According to PBEsol + SOC, HfSn2 (space group P6222) has an electron-phonon resistivity at 300 K of 20 μΩ cm.
According to r2SCAN and r2SCAN+rVV10, Ga2S3 (space group Cm) (remark: signs depend on the cell's orientation) has an electro-optic coefficient r21 of -1.26 pm/V, an electro-optic coefficient r51 of -0.97 pm/V, an electro-optic coefficient r23 of -0.74 pm/V and an electro-optic coefficient r11 of -0.18 pm/V.